Q: What does r²SCAN give for the (213̄1) twin boundary in hcp ruthenium containing hydrogen impurities (interstitial segregant, 3.21 atoms/nm² of boundary)?
A: The shortest H-Ru distance is 1.88 Å, the Bader charge of the H solute is -0.21 e and the expansion normal to the boundary, relative to the clean one is 0.06 Å.